Calculations on the (10-11) face of Ca2BaSe3 (P-3m1, no. 164) (top layer half a layer of Se, then Ca, Se and Ba) with r²SCAN+rVV10 yield a computed gap at face of 1.92 eV.
With r2SCAN meta-GGA, we obtain for the (100) face of SnBa2 (Pnma, no. 62) (top layer Ba, then Ba) a computed gap at face of 0.25 eV.